First-principles data

Q: What does DFT-PBEsol give for trigonal LaAuPH in P3m1 (remark: doubtful: the gap is so narrow that the bands may be inverted)?
A: The hole effective mass mh* harmonically averaged over directions is 0.112 mₑ.

Task: estimate the DFT-HSE06 result for the (100) face of orthorhombic K5H4F in Immm (5.9 Å film).
Answer: calculated Eg (direct) 3.502 eV

Q: What does DFT-r2SCAN give for the (10-11) face of rhombohedral nickel silicide Ni3Si4 in R-3m (9.3 Å film)?
A: The average DOS within approximately ±0.2 eV of the Fermi level is 0.410 states/eV per atom.

Q: What does PET-OMAD-S (machine-learned potential) give for monoclinic Pb6Sn6S8Te3Se in Cm?
A: The volume is 26.7 A^3/atom.

Q: What does rev-vdW-DF2 give for the neutral Si vacancy (9-fold site) in rhombohedral platinum nickel silicide Pt2NiSi4 in R-3m (28-atom cell)?
A: The average DOS within approximately ±0.4 eV of the Fermi level is 0.361 states/eV per atom.

Q: What does DFT-HSE06 give for the (100) surface of Sr2MnO3Cl in P4/nmm (7.7 Å film)?
A: The magnetization M is 0.57 μB per atom.

Task: estimate the DFT-r2SCAN result for triclinic KRb3Al4As4O2 in P1.
Answer: effective mass of electrons 0.35 mₑ

Q: What does SCAN+rVV10 give for monoclinic Ag-Cu-Au compound Ag5CuAu in P2/m?
A: The average DOS within approximately ±0.4 eV of the Fermi level is 0.252 states/eV per atom.

Q: What does optB88-vdW give for monoclinic Ag2HgSnS2Te2 in C2?
A: The calculated occupied-unoccupied gap is 0.038 eV.

Task: estimate the PET-MAD-S 1.6 (machine-learned potential) result for the neutral Sb vacancy in hexagonal platinum bismuth antimonide Pt2BiSb in P-6m2 (32-atom cell, from the pure elements).
Answer: formation enthalpy 1.87 eV

Task: estimate the DFT-r2SCAN result for Mg substituting for Mn in Y2MnPt3Si4 in P-4m2 (1 in 4).
Answer: unit cell dimension a 4.111 Å, unit-cell edge length c 10.20 Å, mean dopant–neighbour distance over the 4 closest atoms 2.586 Å and relative change in mean atomic volume 3.481 %

Q: What does HSE06+D3 give for rhombohedral hafnium zirconium sulfide HfZr3S8 in R-3m?
A: The volume is 23.6 A^3/atom.

Task: estimate the optB88-vdW result for tetragonal Sr-Ag-Zn compound SrAg2Zn2 in P4/nmm (remark: doubtful: it includes the strain energy of another functional's geometry).
Answer: formation energy -0.25 eV/atom

Task: estimate the DFT-r2SCAN result for Nb2Sn in I4/mmm.
Answer: calculated energy gap 0.00 eV

Task: estimate the MACE-MPA-0 (machine-learned potential) result for the neutral Ge vacancy in cubic dysprosium iridium germanide Dy4Ir7Ge6 in Im-3m (34-atom cell, from the pure elements).
Answer: formation enthalpy 2.54 eV

Q: What does PET-OMat-S (machine-learned potential) give for the (010) face of monoclinic Fe-Zn-Ga compound Fe4ZnGa in C2/m (8.1 Å film)?
A: The surface energy per unit area is 1.87 J/m2.